Y$_2$SiSe (11-20) (R-3m, No. 166), slab thickness = 12.1 Å by DFT-PBEsol => work function 3.7 eV
CoGaGe (110) (F-43m, No. 216), slab thickness = 9.8 Å by DFT (LDA) => work function 4.7 eV
GdAl, thin (110)-oriented layer, ~8 Å thick, outermost Al replaced by In by DFT-r2SCAN => work function 3.8 eV
CrRu$_2$ (001) (C2/m, No. 12), slab thickness = 12.0 Å by DFT (LDA) => work function 5.0 eV
TiTaNbRh (110) (F-43m, No. 216), slab thickness = 8.9 Å by HSEsol => work function 4.5 eV
BaZnSn$_2$ (001) (Cmcm, No. 63), slab thickness = 9.5 Å by r2SCAN+SOC => work function 3.5 eV
CoNi$_4$ (001) (I4/m, No. 87), slab thickness = 3.5 Å by PBEsol+SOC => work function 5.0 eV
Hf$_2$ZrCoCu$_2$Al$_3$ (010) (Amm2, No. 38), slab thickness = 16.7 Å by DFT-PBEsol => work function 3.6 eV
Co2PtNi2 (I4/mmm), (110) surface, 7.3 Å film by DFT-HSE06 (remark: doubtful: the run may have ended in a false, metastable or unconverged electronic or spin state) => work function 4.5 eV
PtAg5 (P4/mmm), (110) surface, 8.0 Å film by r2SCAN+SOC => work function 4.4 eV
Hf$_2$RuRh (110) (P4/mmm, No. 123), slab thickness = 9.1 Å by BLYP => work function 3.5 eV
Ca2Pd2Bi, (100) film, about 8 Å thick (on the ordered crystal's own axes), with Mg for the outermost Ca by DFT-PBEsol => work function 3.6 eV